First-principles data

Compound; Symmetry; Case; Functional; Remark; Result
Ga5P3Sb2; R3m, #160; (11-20)-plane biaxial strain: +3%; r2SCAN; -; lowest optical phonon at the zone centre (negative if imaginary) 41.64 cm⁻¹
TiAl3; P4/mmm; -; HISS; -; volume 16 Å³ per atom
Sc2HfN2; R-3m; -; MS0; doubtful: it includes the strain energy of another functional's geometry; energy of formation -1.6 eV per atom
PdCaF6; Fm-3m, #225; -; LC-ωPBE; -; computed band gap 10.2 eV
ThAgLiTl2O4; Cm, #8; -; PBEsol; -; "transverse speed of sound in a polycrystal 1.325 km/s; elastic Debye temperature 165.9 K"
MnCsAs; P4/nmm, #129; -; PBEsol+DMFT; not the ground state; "largest lasting moment of a d shell in the paramagnet 3.037 μB; largest instantaneous moment of a d shell 3.329 μB"
WVN2; P-6; -; r2SCAN; -; resistivity at 300 K 15 μΩ cm
La2GeSi; Pmc21; -; PBEsol; -; resistivity at 300 K 63 μΩ cm